Computed values

CH3CHCC(ads) on CoSi2(110) with Co/Si termination / r²SCAN+rVV10//rev-vdW-DF2 (remark: the same calculation in rev-vdW-DF2 missed its lab check) / energy of formation from CH4(g) and H2(g): 5.09 eV
a-InGaZnO4 with interstitial O, peroxide site, bond lengths at q = 0: O(1)–Ga 1.88 Å, O(1)–Zn 2.07 Å, O(2)–Zn 2.00 and 2.22 Å / HISS (remark: a learned potential made the glass; not checked against measurements, and a related check on crystals missed; one site in one model; includes a lasting rearrangement of the glass) / (2-/0) charge transition level below the CBM: 1.53 eV / (2-/0) charge transition level above the VBM: 1.96 eV
zinc-blende AlAs [F-43m], interstitial O, in the lowest form on its migration path / GGA-PBEsol (remark: a rival form or path lies close; not checked against measurements) / defect relaxation volume for q = 0: 12.0 Å^3
amorphous HfO2 surface bearing 6.7 OH groups per nm², reaction O-H* + Hf(OtBu)4 → O-Hf(OtBu)3* + tBuOH (Hf(OtBu)4 = tetrakis(tert-butoxo)hafnium) at a full inhibitor layer of bis(dimethylamino)dimethylsilane (bound by SiMe2(NMe2)2 + H* → SiC4H12N* + C2H7N; 1.7 per nm²), at a gas pressure of 10 Pa, in a 1.19 nm² simulation cell / transition-state theory on ωB97M-V//r²SCAN+rVV10 (remark: not checked against measurements; a higher saddle may lie on the way; a surface atom is drawn up, over an unknown barrier; an unconfirmed saddle; one patch of a glass that a learned potential made; with estimated vibrations) / log10 of the reverse rate constant in s⁻¹ at 250 °C: 11.6 / log10 of the reactive sticking probability at 250 °C: -13.1
elementary step CF* -> C* + F* on the Ir(111) surface / rev-vdW-DF2 (remark: this method missed its lab check) / forward barrier Ea,fwd, referenced to the adsorbed reactant: 1.57 eV
decomposition of adsorbed CH2C(O)CHC(C)O to adsorbed CH2C(O)CHCO and adsorbed atomic carbon on the Ru(10-11) surface / harmonic transition-state theory on optB88-vdW//rev-vdW-DF2 (remark: the same calculation in rev-vdW-DF2 missed its lab check on barriers) / decadic logarithm of the forward rate coefficient in s⁻¹ at 200 °C: -0.1 / decadic logarithm of the forward rate coefficient in s⁻¹ at 300 °C: 2.4 / decadic logarithm of the forward rate coefficient in s⁻¹ at 400 °C: 4.2 / lg(k_rev/s⁻¹) at 300 °C, site-normalised, unit coverages: -5.4
4H-SiC [P63mc], P on C's site next to P on Si's site, 4H polytype, charge 0, on the C site with 4 Si at 1.88 to 1.90 Å and the Si site with 4 C at 1.88 to 1.89 Å, atom: P with 3 C at 1.81 to 1.82 Å, 1 P at 2.40 Å and 3 Si at 2.54 to 2.55 Å, part of the defect / r²SCAN ΔSCF (remark: such values missed their lab check, which had only other elements) / P 2p XPS chemical shift vs. P on the Si site (q = +1): -2.04 eV / initial-state term of ΔEB(P 2p) (reference: P on the Si site, defect charge +1): -1.68 eV / final-state screening term in ΔEB(P 2p) relative to P_Si(q = +1): -0.36 eV
clean Mo(110) surface, reaction Mo(C6H6)2 → C12H11Mo* + H* (by C-H scission) at a full inhibitor layer of (dimethylamino)trimethylsilane (bound by SiMe3(NMe2) → SiC5H14N* + ½ H2; 2.0 per nm²), less one molecule per cell,, at a gas pressure of 10 Pa, in a 1.54 nm² simulation cell / transition-state theory on rev-vdW-DF2//r²SCAN+rVV10 (remark: not checked against measurements; with estimated vibrations) / Arrhenius activation energy at 250 °C, relative to the adsorbed state: 0.11 eV / log10[k(250 °C)/s⁻¹] for the adsorbed precursor state reacting: 12.0 / log10 of the reverse rate constant in s⁻¹ at 250 °C: 7.7
amorphous SiO2 surface bearing 4.1 OH groups per nm², reaction O-H* + SiH3(NSi2H6) → O-SiH2(NSi2H6)* + H2, at a gas pressure of 10 Pa, in a 1.45 nm² simulation cell / transition-state theory on r²SCAN+rVV10 (remark: this method missed its lab check on sticking probabilities; one patch of a glass that a learned potential made; the slab has a lower form; with estimated vibrations) / log10 of the net rate per site in s⁻¹ at 150 °C, ignoring competing reactions: -9.8 / log10 of the net rate per site in s⁻¹ at 250 °C, ignoring competing reactions: -8.4 / log10 of the net rate per site in s⁻¹ at 350 °C, ignoring competing reactions: -7.4 / log10 of the net rate per site in s⁻¹ at 450 °C, ignoring competing reactions: -6.6
gas-phase reaction AlH2(SiH3) → AlH(SiH3) + H / a collision-limit estimate on r²SCAN-D4//PBE0-D3(BJ) (remark: not checked against measurements) / upper limit of log10 k∞ (k∞ in s⁻¹) at 200 °C: -20.0 / upper limit of log10 k∞ (k∞ in s⁻¹) at 300 °C: -13.7 / upper limit of log10 k∞ (k∞ in s⁻¹) at 400 °C: -9.2
amorphous In-Ga-Zn oxide (In:Ga:Zn = 5:1:3), O atom (bonded to 2 In and 2 Zn; 2.47 Å from the defect) at interstitial H (charge +1; as a hydroxyl; nearest metals Zn at 2.3 Å, In at 2.6 Å, In at 2.7 Å, In at 2.7 Å and Zn at 3.0 Å) / LAK on r²SCAN geometries (remark: such values missed their lab check; a learned potential made the glass) / nuclear quadrupole coupling constant C_Q of ¹⁷O: 1.26 MHz
cubic indium phosphide [F-43m], In-site As, q = +2, defect density 1×10²⁰ cm⁻³, without phonon-carrier scattering / r²SCAN + T-matrix and Boltzmann transport (remark: this method missed its lab check on dopants that give free carriers; the defect's scattering is probably a little low) / LTC at 300 K with a 20 nm boundary MFP: 3.75 W/(m K) / LTC at 300 K with a 100 nm boundary MFP: 8.43 W/(m K) / LTC at 300 K with a 1000 nm boundary MFP: 18.7 W/(m K)